Simulation summary

Task: estimate the HSE06 hybrid DFT result for a sheet of Mn2SSe2 (two layers, parallel, Se over S).
Answer: net magnetic moment 1.6 μB/atom

Task: estimate the r2SCAN meta-GGA result for Mg2PbSnSe2Te2 [P3m1] (1:1 superlattice).
Answer: hole mass (harmonic mean over directions) 0.534 m_e

Task: estimate the MACE-MPA-0 (machine-learned potential) result for BiU2SbTe2 [P-4m2] (1:1 superlattice).
Answer: volume 29 Å³/atom

Q: What does DFT (PBEsol) give for Ti2Au [I4/mmm]?
A: The elastic constant C33 is 176.7 GPa, the elastic constant C44 is 98.50 GPa, the Poisson's ratio (Hill average) is 0.337, the longitudinal speed of sound in a polycrystal is 4.773 km/s, the transverse speed of sound in a polycrystal is 2.365 km/s and the elastic Debye temperature is 310.0 K.

Q: What does SevenNet-l3i5 (machine-learned potential) give for Bi2LuYO8 [C2] (1:1 superlattice)?
A: The shear modulus (Hill average) is 50.89 GPa, the Young's modulus (Hill average) is 133.1 GPa, the highest zone-centre vibration of the computed cell is 603.7 cm⁻¹, the Poisson's ratio (Hill average) is 0.308, the longitudinal speed of sound in a polycrystal is 4.673 km/s and the transverse speed of sound in a polycrystal is 2.463 km/s.

Task: estimate the GFN1-xTB (tight binding) result for Al2AsP [P-3m1] (2:2 superlattice).
Answer: bulk modulus 84 GPa

Task: estimate the TM result for Ta2LuYN4 [P-6m2] (2:2 superlattice).
Answer: density of states within about 0.4 eV of the Fermi level 0.042 states/eV per atom

Task: estimate the DFT (PBEsol) result for RhIrSrB2 [F222] (1:1 superlattice).
Answer: volume 15 Å³/atom

Q: What does HSE06 hybrid DFT give for TiGeO4 [P21] (4:4 superlattice) (remark: doubtful)?
A: The hole mass (harmonic mean over directions) is 2.819 m_e.

Q: What does PET-MAD-S 1.6 (machine-learned potential) give for Lu2SbAs [R-3m]?
A: The bulk modulus is 74 GPa.

Q: What does r2SCAN+rVV10 give for TiSeS [R-3m] (4 + 4 superlattice)?
A: The computed band gap is 0.0 eV.

Task: estimate the PET-OMAD-S+D3(BJ) (machine-learned potential) result for SnMg2SiN4 [Cm] (1:1 superlattice).
Answer: bulk modulus 149 GPa